r²SCAN-D4//ωB97X-D3(BJ) predicts that the gas-phase dissociative electron attachment e⁻ + RhMeCl → RhCl + CH3⁻ (remark: not checked against measurements) has a thermochemical onset at 0 K of 2.34 eV.

optB88-vdW//rev-vdW-DF2 gives MoF2 surface species on a Mo3Si(110) slab with silicon termination (remark: the same calculation in rev-vdW-DF2 missed its lab check) an energy of formation from Mo(s), HF(g) and H2(g) of -1.34 eV.

harmonic transition-state theory on r²SCAN+rVV10//rev-vdW-DF2 predicts that SiH2Cl2_ads → SiHCl2_ads + H_ads on silicon-terminated tetragonal WSi2(112) (remark: the same calculation in rev-vdW-DF2 missed its lab check on barriers) has a 200 °C forward rate constant, log10(k/s⁻¹) of 9.5, a 300 °C forward rate constant, log10(k/s⁻¹) of 9.9, a 400 °C forward rate constant, log10(k/s⁻¹) of 10.1, a 300 °C reverse rate constant per site at unit coverages, log10(k/s⁻¹) of -1.9 and a log10 γ at 300 °C, γ = reaction probability per gas-surface collision of -2.7.

optB88-vdW//r²SCAN+rVV10 predicts that the reaction [C4H9S]* + Ru(EtCp)2 → EtCp* + [C4H9S]Ru(EtCp) (Ru(EtCp)2 = bis(ethylcyclopentadienyl)ruthenium) at a full inhibitor layer of butanethiol (bound by BuSH + OH* → C4H9S* + H2O; 5.7 per nm²) on wurtzite CoO(0001) with 5.7 bridging OH per nm² (a model of native cobalt oxide) (surface cell area 1.40 nm²) (remark: not checked against measurements; a structure isn't fully relaxed; from a constrained structure, not a true saddle; this method nearly closes the oxide's gap) has an E_TS relative to the separated reactants of 9.17 eV and an activation energy from the adsorbed state of 9.86 eV.

RPBE//rev-vdW-DF2 gives the elementary step Al(CH2CHCH2)(CH3)* → Al(CH3)* + CH2CHCH2* on RhAl(110) with mixed Al/Rh termination an activation energy from the adsorbed reactant of 0.15 eV.

ωB97X-D3(BJ) gives gaseous GaMe2(OEt)⁻ (doublet, anion of: ethoxodimethylgallium) (remark: the ion is at best metastable) a shortest center-to-ligand Ga-C distance of 2.022 Å, a longest Ga–C distance from the central atom to a ligand of 2.034 Å, an internuclear separation R(Ga–O) of 1.897 Å, a C–Ga–C angle of 114 °, a minimum bond angle θ(C–Ga–O) of 104 ° and a maximum C-Ga-O angle of 107 °.

r²SCAN-D4//ωB97X-D3(BJ) predicts that the gas-phase dissociative ionization e⁻ + BMe(NEt2) → BMe⁺ + NEt2 + 2 e⁻ (remark: not checked against measurements) has a thermochemical onset at 0 K of 12.63 eV.

rev-vdW-DF2 gives H loss from H2O* to give OH* and H* on the Al-terminated (100) facet of RuAl already carrying 20.5 O adatoms per nm² (supercell area of 1.07 nm²) (remark: this method missed its lab check on clean surfaces' barriers; the surface itself rearranges; an adsorbed state may be short-lived; the layer rearranges into a higher form than its reference, and a lower one may exist; the layer has a lower arrangement that the search missed; the barrier may be too high, as the path starts above the reactants' lowest state; may include a further rebuilding of the surface) an E_a,rev (from separately adsorbed products) of 4.07 eV.

B2GP-PLYP-D3(BJ)//ωB97X-D3(BJ) predicts that gas-phase WCl2Br fragmenting into WClBr and atomic chlorine (remark: not checked against measurements; a ground state's spin is unsure) has a D_0 of 4.50 eV.

PBEsol on rescaled r²SCAN geometries gives a free-standing 1.83 nm thick (110) film of Al [Fm-3m] (13 atomic layers) (remark: not checked against measurements) an excess energy with respect to bulk at 0 K of 0.126 eV per atom and an excess energy per unit nominal surface area at 0 K of 1.15 J/m².

r²SCAN+rVV10 predicts that isolated Hf atom on free-standing monolayer 1H-MoS2 with one ring bounded by three vacant S columns (remark: this method missed its lab check) has a binding strength at the deepest site, measured from the isolated atom (positive if bound) of 7.72 eV, a saddle-point energy for passing through, measured from the free-atom limit of -5.10 eV, an energy relative to bulk Hf at its deepest site of -1.03 eV, an energy change on moving one Hf atom from the bulk to the transition state for crossing the sheet of 1.59 eV, an energy change from an adatom on the pristine sheet to the most stable site of -4.92 eV and an energy at the top of the pass-through path measured from the adatom state on the pristine monolayer of -2.30 eV.

rev-vdW-DF2//r²SCAN+rVV10 gives tetrakis(dimethylamido)hafnium adsorbed on a full inhibitor layer of ethanol (bound by EtOH → C2H5O* + ½ H2; 4.7 per nm²), less one molecule per cell, on bare Cu(111) surface (surface cell area 1.48 nm²) (remark: not checked against measurements; the inhibitors move aside, over an unknown barrier) an adsorption energy for molecular (undissociated) adsorption, negative if favourable of -0.58 eV.

rev-vdW-DF2 predicts that the reaction Ru(C2H5)(CO)2* → Ru(C2H5)(CO)* + CO* on Ru(0001) has a length of the breaking Ru-C bond in the transition state of 2.48 Å, an abs(ν_imag) at the TS, rigid slab of 56 1/cm, a net adsorbate charge at the transition state from Bader analysis of -0.55 e and a zero-point energy contribution to the forward activation barrier of -0.03 eV.

rev-vdW-DF2 predicts that Cu(dmap)2 adsorbed on Al-terminated θ-CuAl2(001) precovered with 15.9 Al per nm² (1.83 nm² cell, dmap: 1-dimethylamino-2-propoxide) (remark: this method missed its lab check on clean surfaces; an adsorbed state may be short-lived) has an E_ad (negative = bound) of -4.32 eV and a ΔΔE_ads vs. clean surface (positive = weaker binding) of 0.27 eV.

HSE06 predicts that O vacancy near the amorphous HfO2/amorphous InGa3Zn2O8 interface (0.1 Å from interface 2 in a-HfO2, coordinated by 2 Hf, 1 In and 1 Zn) (remark: one site in one model; one charge is only metastable; the defect moves or rebonds away from this site; not converged with the cell's size; a lower structure may be missing; this method missed its lab check; includes rebonding) has a vertical trap level E_T − E_V(a-InGa3Zn2O8) for charge +1 → +2 of 1.67 eV and a mass-weighted distortion ΔQ (+2/+1) of 24.6 amu^½ Å.

ωB97M-V//PBE0-D3(BJ) in PySCF predicts that the gas-phase reaction GaMe → Ga + Me (remark: not checked against measurements) has a BDE at 298 K of 266.8 kJ/mol.

HSE06 on r²SCAN+rVV10 geometries predicts that wurtzite AlN with Er on 50% of the cation sites (stress-free, one quasi-random Al24Er24N48 cell, uniform polarization reversal through the layered hexagonal structure) (remark: not checked against measurements) has a ferroelectric switching barrier of 140.7 meV per formula unit.

r²SCAN+rVV10 predicts that one triplet O2 molecule in amorphous C96H54 (a-C:H, [H] = 36 at.%) (TS geometry, diffusion bottleneck of a single cell, 17-atom C ring, center 1.63 Å from the nearest atom of the guest-free host, shortest contact d(O–H) = 1.96 Å) (remark: the glass is a bond-switching model; the search can miss sites where the gas takes an electron or reacts; a lower path may be missing) has a highest harmonic frequency from the guest-only partial Hessian of 1380 1/cm, a 2nd largest harmonic wavenumber of the guest species with the host immobilized of 330 1/cm, a 3rd highest harmonic frequency of the guest (host atoms fixed) of 270 1/cm, a 4th highest harmonic frequency of the guest (host atoms fixed) of 220 1/cm and a 5th highest harmonic frequency of the guest (host atoms fixed) of 200 1/cm.

PBEsol + harmonic transition-state theory on rescaled r²SCAN geometries and vibrations gives one hydrogen atom introduced into the amorphous MoN structure (average over simulation cells, without tunneling correction) (remark: not checked against measurements; an unconverged hop may be higher; for H in metallic glasses such barriers are mostly above the measured ones; a learned potential made the glass; may be off by several orders of magnitude) a log₁₀[D(25 °C)/(m²/s)] of -27.5, a log₁₀[D(100 °C)/(m²/s)] of -23.3 and a log₁₀[D(400 °C)/(m²/s)] of -15.7.

ωB97M-V//r²SCAN+rVV10 predicts that the reaction N-H* + Ti(NMe2)4 → N-Ti(NMe2)3* + HNMe2 (Ti(NMe2)4 = tetrakis(dimethylamido)titanium) at a full inhibitor layer of acetylacetone (enol) (bound by Hacac + NH2* → C5H7O2* + NH3; 3.4 per nm²), less one molecule per cell, on amorphous Si3N4 surface with 4.3 NH2 nm⁻² and 4.3 NH nm⁻² (surface cell area 1.16 nm²) (remark: not checked against measurements; a higher saddle may lie on the way; from a constrained structure, not a true saddle; its edge-sharing tetrahedra may be unusually reactive; one patch of a glass that a learned potential made; the slab has a lower form) has an E_TS relative to the separated reactants of 1.87 eV, an activation energy from the adsorbed state of 2.50 eV and an E_TS(inhibited) − E_TS(uninhibited), each at its best site of 2.20 eV.

HSE06 (partly with r²SCAN force constants) + T-matrix and Boltzmann transport predicts that a vacancy on As's site in zinc-blende GaAs [F-43m] (charge +3, no free-carrier scattering, 1e20 defects/cm³) (remark: the same calculation in r2SCAN missed its lab check on dopants that give free carriers; the defect's scattering is probably a little low; a lower structure may have been missed; this charge state may not be the stable one) has an average rate of phonon scattering by defects at 0.5 THz of 0.29 ns⁻¹, an average rate of phonon scattering by defects at 1 THz of 5.7 ns⁻¹, an average rate of phonon scattering by defects at 1.5 THz of 42 ns⁻¹, an average rate of phonon scattering by defects at 2 THz of 130 ns⁻¹, an average rate of phonon scattering by defects at 3 THz of 110 ns⁻¹ and an average rate of phonon scattering by defects at 4 THz of 44 ns⁻¹.

PBE0-D3(BJ)//ωB97X-D3(BJ) predicts that the gas-phase dissociation IrCl4 → IrCl3 + Cl (remark: not checked against measurements) has a D_0 of 2.35 eV.

LAK on r²SCAN geometries gives an O atom (bonded to 3 In; 3.08 Å from the defect) at an O vacancy (charge 0; the missing O was bonded to 3 In and 1 Zn; nearest metals In at 1.3 Å, In at 2.1 Å, Zn at 2.2 Å, In at 2.9 Å and Ga at 3.0 Å) in InGaZnO4 in the amorphous phase (remark: such values missed their lab check; a learned potential made the glass) a C_Q(¹⁷O) of 4.27 MHz.

RPBE predicts that the TiN(111)/Al(111) contact (N-terminated rock-salt TiN, fcc Al) (listed bottom to top, strain ≤ 3%, close-packed rows parallel) (remark: the same calculation in r2SCAN missed its lab check; an idealized interface) has an adhesion energy of aluminum on TiN of 3.71 J/m².